DFT results

rev-vdW-DF2 on r2SCAN+rVV10 geometries predicts that the reaction Si-CH3 + H2O → Si-OH + CH4 of one molecule with one Si-CH3 bond in Si22C22O33H66 supercell representing low-k OSG (SiCOH) with one terminal methyl per Si (lowest among the bonds of this kind examined) (remark: barely checked against measurements; the glass is a bond-switching model; probably about 0.2 eV too low, to judge by coupled cluster on molecules) has an E(TS) − E(free molecule) − E(empty glass) of 1.46 eV.
r2SCAN + T-matrix and Boltzmann transport predicts that fluorine on the arsenic site in cubic BAs (charge state -1, 1 unpaired electron, off-center F, free-carrier scattering neglected, defect concentration 1×10²⁰ cm⁻³) (remark: this method missed its lab check on dopants that give free carriers; leaves out scattering by the defect's spin or reorientation) has a LTC at 300 K with a 20 nm boundary MFP of 15.9 W m⁻¹ K⁻¹, a LTC at 300 K with a 100 nm boundary MFP of 34.4 W m⁻¹ K⁻¹ and a LTC at 300 K with a 1000 nm boundary MFP of 57.0 W m⁻¹ K⁻¹.
HSE06 on r2SCAN geometries gives an In atom (bonded to 6 O; 3.62 Å from the defect) at interstitial H (charge -1; as H on metal; nearest metals Ga at 1.7 Å, Zn at 1.8 Å, Ga at 2.5 Å, In at 2.9 Å and In at 3.2 Å) in a-InGaZnO4 (cooling rate 3 K/ps) (remark: such values missed their lab check, which had only other elements; a learned potential made the glass; usually not the lowest form at this charge) a ¹¹⁵In quadrupolar coupling constant C_Q of -244 MHz.
harmonic transition-state theory on rev-vdW-DF2 predicts that the reaction Rh(acac)(cod)* → Rh(cyclo[CH2CH2CHCHCH2CHCHCH])(acac)* + H* on Rh(111) precovered with 10.2 Si per nm² (1.57 nm² cell, acac: acetylacetonate, cod: 1,5-cyclooctadiene) (remark: this method missed its lab check on clean surfaces' barriers; the barrier may be far too high, as the path may not begin at the reactant's lowest pose; the surface itself rearranges; only an estimate, as no saddle converged; may be too fast, as any rise to the separated fragments isn't counted) has a reactive sticking coefficient at 300 °C (log10) of 0.0.
rev-vdW-DF2 gives the surface reaction C2H4(ads) + O(ads) → CH2CH(ads) + OH(ads) on Ru(10-11) a stretched C-H bond length in the TS geometry (bond breaking) of 1.44 Å, a d_TS(H-O), forming bond of 1.29 Å, a magnitude of the imaginary frequency at the transition state in the rigid-slab approximation of 1548 cm^-1, a Q_ads^TS (Bader, net) of -1.06 e and a zero-point vibrational energy correction to the forward reaction barrier of -0.14 eV.
transition-state theory on rev-vdW-DF2//r2SCAN+rVV10 predicts that the reaction O-H* + SiMe3(NMe2) → O-SiMe3* + HNMe2 (SiMe3(NMe2) = (dimethylamino)trimethylsilane) on amorphous Si2N2O with 1.7 NH2, 3.4 OH and 3.4 NH per nm² (1.18 nm² cell, gas at 10 Pa) (remark: this method missed its lab check on sticking probabilities; its edge-sharing tetrahedra may be unusually reactive; one patch of a glass that a learned potential made; the slab has a lower form) has a log10 of the site-normalized net reaction rate in s⁻¹ at 150 °C, with competing channels neglected of -1.0, a log10 of the site-normalized net reaction rate in s⁻¹ at 250 °C, with competing channels neglected of -1.3, a log10 of the site-normalized net reaction rate in s⁻¹ at 350 °C, with competing channels neglected of -1.5 and a log10 of the site-normalized net reaction rate in s⁻¹ at 450 °C, with competing channels neglected of -1.6.
RPBE gives the Σ9 (114)[1-10] symmetric tilt grain boundary in CsCl-type RhAl (remark: not checked against measurements) a work of separation of 3.06 J m⁻².
r2SCAN on r2SCAN+rVV10 geometries predicts that intact adsorbed AlCl3 on amorphous HfO2 with a surface OH density of 6.7 nm⁻² (0.84 nm⁻² coverage) (remark: one small patch, and a learned potential made the glass; a bond of the surface opens) has a vacuum-level shift upon adsorption (vs. the adsorbate-free surface) of 0.71 eV.
DFT (LDA) predicts that wurtzite AlN co-doped with Li (4.17% of cation sites) and Ti (8.33% of cation sites) (stress-free, Al42Ti4Li2N48 SQS supercell, one configuration) (remark: the same calculation in r2SCAN+rVV10 missed its lab check) has an electromechanical coupling coefficient k_t² of 9.9 %.
r2SCAN+rVV10//rev-vdW-DF2 predicts that the reaction IrF* → Ir* + F* on Ir(111) precovered with 3.9 CO per nm² (supercell area of 1.03 nm²) (remark: the same calculation in rev-vdW-DF2 missed its lab check on clean surfaces' barriers; the top lies below the separated reactants or products) has an energy barrier for the surface reaction from the adsorbed initial state of 1.27 eV, a reverse activation barrier from the separately adsorbed products of -0.15 eV and a transition-state destabilization relative to the clean surface, both energies referenced to the gas (positive = less stable) of 0.24 eV.
r2SCAN-D4/SMD//B3LYP-D4 with no outer waters and a literature proton hydration energy predicts that the aqueous half-reaction [MoF2(OH)2(H2O)2] + e⁻ ⇌ [MoF2(OH)2(H2O)2]⁻ (remark: the same calculation in ωB97M-V/SMD missed its lab check; the method's mean absolute error on like measurements is 0.26 V) has a standard electrode potential relative to the standard hydrogen electrode (SHE) of -1.16 V.
ωB97M-V//r2SCAN+rVV10 predicts that the reaction O-SiMe2(NMe2)* + OH → O-SiMe2(NMeCH2)* + H2O (hydrogen abstraction by a radical; following O-H* + SiMe2(NMe2)2 → O-SiMe2(NMe2)* + HNMe2; the grafted Si is bonded to one O of the surface) on α-cristobalite SiO2(101) with single silanols (one OH per surface Si) at 4.9 per nm² (1.63 nm² supercell) (remark: not checked against measurements; no saddle was found) has an overall activation energy, largest rise from any state to a later one, with desorption included of 0.23 eV.